According to r2SCAN+U, triclinic BiMnVO5 (P-1) has a m* of holes at 40° from the normal to (001) of 14 m₀ and an effective mass of holes at 10° to the bc-plane normal of 26 m₀.

At the r2SCAN+rVV10 level, tetragonal Fr2US4 (I4/mmm) shows a hole eff. mass (ab plane) of 1.1 m₀ and a c-axis hole effective mass of 10 m₀.

According to r2SCAN, orthorhombic Li2ScO2F (Pmmn) has a m_h* (∥ a) of 0.54 m₀ and a b-axis hole effective mass of 2.0 m₀.

According to r2SCAN+U, triclinic BiV5O10 (P1) has an effective mass of holes in a direction inclined at 12° to [111] of 2.9 m₀, an effective mass of holes in a direction inclined at 7° to [01−1] of 4.0 m₀ and an effective mass of holes in a direction inclined at 6° to [1−1−1] of 5.4 m₀.

At the r2SCAN+U level, orthorhombic ZnCrRhO4 (Imma) shows a c-axis hole effective mass of 1.7 m₀, a b-axis hole effective mass of 1.8 m₀ and a m_h* (∥ a) of 3.4 m₀.

According to r2SCAN, orthorhombic Tl3ThF7 (Cmcm) has a c-axis hole effective mass of 0.41 m₀ and a m_h* (∥ a) of 46 m₀.

At the r2SCAN level, orthorhombic Na2MgAlF7 (Imma) shows a b-axis hole effective mass of 5.5 m₀ and a m_h* (∥ a) of 7.2 m₀.

At the r2SCAN+U level, triclinic BaCoRhO6 (P1) shows an effective mass of holes at 14° to the bc-plane normal of 5.2 m₀, a hole mass m_h at 13° off the b-axis of 7.3 m₀ and a m_h* (18° from c) of 14 m₀.

According to r2SCAN+rVV10, trigonal GeSiCl (P-3m1) has a hole eff. mass (ab plane) of 0.37 m₀ and a c-axis hole effective mass of 12 m₀.

According to r2SCAN, monoclinic Ba2YF7 (P21/c) has a m* of holes at 7° from the normal to (001) of 23 m₀.

At the r2SCAN level, tetragonal Li2CdHfF8 (I-4) shows a hole eff. mass (ab plane) of 25 m₀ and a c-axis hole effective mass of 10 m₀.

At the r2SCAN+U+rVV10 level, C8H18N2O12Se2V2 (P-1) shows a m_h* (∥ a) of 5.7 m₀.

According to r2SCAN+U, Cu2Mn3O8 (C2/m) has a b-axis hole effective mass of 6.0 m₀, a hole effective mass perpendicular to the bc plane of 7.0 m₀ and a c-axis hole effective mass of 34 m₀.

At the r2SCAN+rVV10 level, orthorhombic Cd(IO3)2 (P212121) shows a b-axis hole effective mass of 2.1 m₀, a c-axis hole effective mass of 2.2 m₀ and a m_h* (∥ a) of 15 m₀.

According to r2SCAN+U, Na3LiZnFeO6 (C2) has a hole effective mass at 2° from the a axis of 9.0 m₀ and a b-axis hole effective mass of 19 m₀.

At the r2SCAN level, Sr4IrO6 (R-3c) shows a hole eff. mass (ab plane) of 2.0 m₀ and a c-axis hole effective mass of 3.8 m₀.